When a neutral missing oxygen atom (VO) in a sheet of NiO2 (-1.5% in-plane biaxial strain, 36-atom supercell) is calculated with PBEsol+U (remark: doubtful), the VBM depth below vacuum is 8.20 eV.